Simulation summary

Compound; Case; Theory; Remark; Decadic logarithm of the maximum rate coefficient in s⁻¹ at 300 °C in 100 Pa of N2
gas-phase reaction RuOF2 → RuF2 + O; -; a collision-limit estimate on r²SCAN-D4//PBE0-D3(BJ) with Lindemann falloff; "not checked against measurements; a ground state's spin is unsure; spin-orbit coupling is treated only roughly; the products need a change of spin"; -26.5
gas-phase reaction ScCp2Cl → ScCp2 + Cl; -; a collision-limit estimate on CCSD(T)//PBE0-D3(BJ) with Lindemann falloff; not checked against measurements; -27.5
gas-phase reaction Ru(chd)(CO)3 → Ru(chd)(CO)2 + CO; chd: 1,3-cyclohexadiene; a collision-limit estimate on r²SCAN-D4//PBE0-D3(BJ) with Lindemann falloff; not checked against measurements; 1.9
gas-phase reaction Al(Me-amd)(C2H5)2 → Al(Me-amd)(C2H5) + C2H5; Me-amd: N,N'-dimethylacetamidinate; a collision-limit estimate on PBE0-D3(BJ) with Lindemann falloff; not checked against measurements; -8.6
gas-phase reaction Al(CH3CH2CH2CH2)(CH3)2 → Al(C2H4)(CH3)2 + C2H5; -; a collision-limit estimate on CCSD(T)//PBE0-D3(BJ) with Lindemann falloff; not checked against measurements; -8.4
gas-phase reaction Al(N(CH3)2)2Cp → Al(N(CH3)2)Cp + N(CH3)2; -; a collision-limit estimate on CCSD(T)//PBE0-D3(BJ) with Lindemann falloff; not checked against measurements; -12.4
the gas-phase reaction Al(CH2CHCH2)Cl2 → AlCl2 + CH2CHCH2; -; a collision-limit estimate on CCSD(T)//PBE0-D3(BJ) with Lindemann falloff; "not checked against measurements; the program warned about an electronic state"; -6.9
gas-phase reaction Al(N(CH3)2)2(hfac) → Al(N(CH3)2)(hfac) + N(CH3)2; hfac: hexafluoroacetylacetonate; a collision-limit estimate on ωB97M(2)//PBE0-D3(BJ) with Lindemann falloff; not checked against measurements; -7.6
gas-phase reaction WOCl → WCl + O; -; a collision-limit estimate on PBE0-D3(BJ) with Lindemann falloff; not checked against measurements; -53.5
gas-phase reaction AlH2F → AlHF + H; -; a collision-limit estimate on CCSD(T)//PBE0-D3(BJ) with Lindemann falloff; not checked against measurements; -20.2
the gas-phase reaction WOCl → WO + Cl; -; a collision-limit estimate on PBE0-D3(BJ) with Lindemann falloff; "not checked against measurements; spin-orbit coupling is treated only roughly; a ground state's spin is unsure"; -32.1
gas-phase reaction ZrBr4 → ZrBr3 + Br; -; a collision-limit estimate on CCSD(T)//PBE0-D3(BJ) with Lindemann falloff; not checked against measurements; -20.1
the gas-phase reaction Ni(EtCp)2 → NiH(EtCp) + cyclo[C(CHCH3)CHCHCHCH]; -; transition-state theory on ωB97M(2)//ωB97M-V with Lindemann falloff; "the same calculation in ωB97M-V missed its lab check on main-group rates; the saddle lies below the separated products; a bond opens before this saddle, over an unknown barrier"; -7.9
the gas-phase reaction Al(CH3CH(CH2)CH3)2F → Al(CH3CH(CH2)CH3)2 + F; -; a collision-limit estimate on ωB97M-V//PBE0-D3(BJ) with Lindemann falloff; not checked against measurements; -44.1
gas-phase reaction Mo(PhEt)2 → Mo(cyclo[C(CH2)CHCHCHCHCH])(PhEt) + CH3; PhEt: ethylbenzene; a collision-limit estimate on ωB97M(2)//PBE0-D3(BJ) with Lindemann falloff; not checked against measurements; -11.0
the gas-phase reaction Si2H6 → SiH4 + SiH2; -; transition-state theory on ωB97M-V with Lindemann falloff; "this method missed its lab check on main-group rates; the saddle lies below the separated products"; -3.8